Computed values

ordered Ba0.5Ca1.5Ge (space group Pmc2_1, #26), (1 1 0) surface, 8.6 Å thick layer / HSE12+SOC (remark: doubtful: it includes the strain energy of another functional's geometry) / surface energy: 0.67 J/m2
Ag2SnSe3 (space group Cmc2_1, #36), (0 1 0) surface, 7.3 Å thick layer / HSEsol / electron affinity: 4.42 eV
Ba2CaB2Se3S3 (space group P1, #1) / PET-OMAD-S (machine-learned potential) / volume: 24.9 Å³/atom
MgIn5Se8 (space group I-4m2, #119), neutral In vacancy (V(In)) (6-fold site), relative to the pure elements, supercell of 28 atoms / PET-OMAD-S (machine-learned potential) / formation energy: 2.06 eV
V7W2Mo2 (space group C2/m, #12), (0 0 1) surface, 11.4 Å thick layer / r2SCAN+rVV10 (remark: doubtful: it includes the strain energy of another functional's geometry) / surface energy: 3.38 J/m2
ordered Cs0.75K0.25Au (space group Im-3m, #229) / GGA-PBEsol (remark: doubtful: the gap is so narrow that the bands may be inverted) / hole mass (harmonic mean over directions): 0.176 m_e
VGe2O6 (space group C2/c, #15), (0 0 1) surface, 5.2 Å thick layer / GGA-PBEsol / mean distance to the nearest neighbour: 1.755 Å / distance between the film's outermost nuclei: 4.785 Å / shortest distance between two atoms: 1.673 Å
Fe2Co3Ge (space group P-3m1) / HSE (remark: doubtful: it includes the strain energy of another functional's geometry) / formation energy: -0.37 eV/atom
HfSnSe2Te2 (space group P3m1), Cl substituting for Te (next to 3 Sn), 1 in 8 / r2SCAN+rVV10 / density of states within about 0.4 eV of the Fermi level: 0.208 states/eV per atom
CsF2 (space group I4/mmm, #139), (0 0 1) surface, 10.7 Å thick layer / r2SCAN+SOC / work function: 7.15 eV
La3Pt2In3 (space group P-62m), neutral La vacancy, 24-atom cell, from the pure elements / HSE (remark: doubtful: it includes the strain energy of another functional's geometry) / formation energy: 3.44 eV
Ni8Au (space group I4/mmm, #139), Pd replacing Ni (Pd(Ni)) (next to 2 Au and 10 Ni), 12.5% Pd-doped / r²SCAN / density of states within about 0.4 eV of the Fermi level: 1.114 states/eV per atom / spin polarisation near the Fermi level: -74.06 % / net spin moment of the cell: 5.689 μB / largest spin moment on one atom: 0.854 μB
Ta5Mo2 (space group I4/mmm, #139), (1 0 1) surface, 9.6 Å thick layer / EAM (force field) / surface energy: 2.44 J/m2
CuInS2 (space group R3m), (11-20) surface, 3.9 Å film / PET-MAD-S 1.6+D3(BJ) (machine-learned potential) / surface energy: 0.48 J/m2
Cr2CoB2 (space group P4/mbm) / GGA-PBEsol / density of states within about 0.4 eV of the Fermi level: 0.972 states/eV per atom / spin polarisation near the Fermi level: -13.55 % / largest spin moment on one atom: 0.318 μB
Rh2Pt (space group P-3m1, #164), (0001) surface, 6.6 Å thick layer / optB86b-vdW / surface energy: 2.73 J/m2
ordered ZnSe0.5Te0.5 (space group I-42d, #122) / r2SCAN+rVV10 / hole mass (harmonic mean over directions): 0.300 m_e
FeRh2Al3 (space group P4/mmm, #123), (1 1 0) surface, 6.2 Å thick layer / GGA-PBEsol / surface energy: 2.28 J/m2
Hf3SnSe8 (space group P2/m), sheet, 2 layers / HISS / electron affinity: 5.75 eV
HgTeCl (space group P-1), sheet, 2 layers / r2SCAN+D3(BJ) / mean electron effective mass: 0.26 m_e
Sr5O4 (space group I4/m, #87), W replacing Sr (W(Sr)) (5-fold site), 1 out of 20 / GGA-PBEsol (remark: doubtful: the moment doesn't fit the electron count, so bands are partly filled on this k-mesh) / net spin moment of the cell: 1.63 μB / largest spin moment on one atom: 1.059 μB
MgZrCo (space group Cmcm), (001) surface, 11.9 Å film / BEEF-vdW / work function: 3.85 eV
Pd2Au3Sn2 (space group C2/m, #12), (1 0 0) surface, 4.6 Å thick layer / LDA / work function: 4.70 eV
CsO (space group Cmce), (110) surface, 13.3 Å film / PET-OMAD-S (machine-learned potential) / surface energy: 0.22 J/m2
Sc6ZnSb2 (space group P-62m, #189), Hf replacing Sc (Hf(Sc)) (12-fold site), 16.7% Hf-doped / r²SCAN / lattice constant a: 7.705 Å / lattice constant c: 3.906 Å / mean distance from the doped site to its 12 nearest neighbours: 3.144 Å / change in volume per atom: -1.319 %
BiTeO4 (space group C2, #5), Sn replacing Bi (Sn(Bi)) (site 3 of 3), 1 out of 4 / HSE (remark: doubtful) / calculated widest gap near the Fermi level: 1.392 eV
BeAs2 (space group P21/c), (001) surface, 11.0 Å film / PET-OMat-S (machine-learned potential) / surface energy: 0.82 J/m2
TiCu2Al3 (space group Pm, #6), neutral Cu vacancy (V(Cu)) (11-fold site), 24-site supercell / r²SCAN / density of states within about 0.4 eV of the Fermi level: 0.421 states/eV per atom
Mg5VO6 (space group C2/m, #12), N replacing O (N(O)) (site 2 of 2), 1 out of 18 / r2SCAN+D3(BJ) (remark: doubtful: it includes the strain energy of another functional's geometry) / substitution energy: 3.42 eV
ordered SnSe1.5Te0.5 (space group Pm, #6) / PET-MAD-S 1.6 (machine-learned potential) (remark: doubtful: it includes the strain energy of another functional's geometry) / formation energy: -0.32 eV/atom
NbCo3NiAg (space group R3m) / PBEsol+DMFT / largest lasting moment of a d shell in the paramagnet: 0.439 μB / largest instantaneous moment of a d shell: 1.761 μB / mass enhancement of the quasiparticles: 1.707
Y2SiSe (space group R-3m) / LDA / density of states within about 0.2 eV of the Fermi level: 0.240 states/eV per atom / mean Fermi velocity: 4.569 10⁵ m/s